BaEr2MnO5 (space group Immm, no. 71); HSE06; calculated band gap: 0.00 eV
BeHg3S4 (space group I-42m, no. 121); HSE06; calculated band gap: 1.40 eV
PbCd2ZnSe4 (space group P1); PET-OMat-S (machine-learned potential); shear modulus (Hill average): 12.41 GPa; Young's modulus (Hill average): 33.02 GPa; highest zone-centre vibration of the computed cell: 204.4 cm⁻¹; energy relative to the Pm order with 62% unlike pairs: -1.337 meV/atom; Poisson's ratio (Hill average): 0.330; longitudinal speed of sound in a polycrystal: 2.844 km/s
ZnTaNbSb3 (space group I212121, no. 24); PET-OMat-S (machine-learned potential); lowest optical phonon at the zone centre (negative if imaginary): 78.69 cm⁻¹
MgScBi (space group P4/nmm, no. 129); r2SCAN; density of states within about 0.2 eV of the Fermi level: 0.733 states/eV per atom
Ta2NbIr3Ga3 (space group Ama2, no. 40); r2SCAN; density: 14.80 g/cm³; mean distance to the nearest neighbour: 2.655 Å; lattice constant a: 5.844 Å; lattice constant b: 12.85 Å; lattice constant c: 7.419 Å
In5GaN5As (space group Cm), +2% biaxial strain in the (001) plane, other dimensions held; LDA; density of states within about 0.4 eV of the Fermi level: 0.071 states/eV per atom
HgZn6S7 (space group R3m, no. 160); PET-OMat-S+D3(BJ) (machine-learned potential); shear modulus (Hill average): 30.10 GPa; Young's modulus (Hill average): 79.27 GPa; elastic constant C11: 117.7 GPa; elastic constant C12: 49.31 GPa; elastic constant C13: 44.83 GPa; elastic constant C33: 136.0 GPa
WNiCoCu (space group F-43m, no. 216); r2SCAN (remark: doubtful); volume: 12.2 Å³/atom
Ta2Ag (space group Fmmm, no. 69); MACE-MPA-0 (machine-learned potential); formation energy: 0.15 eV/atom
Sc5FeAg4 (space group P4/mmm); MACE-MPA-0 (machine-learned potential); volume: 19.3 Å³/atom
Ti2Te3 (space group R-3, no. 148); HSE06; density of states within about 0.2 eV of the Fermi level: 0.445 states/eV per atom